First-principles data

HSE12s predicts that AgMo₆ (No. 69) has a theoretical band gap of 0.0 eV.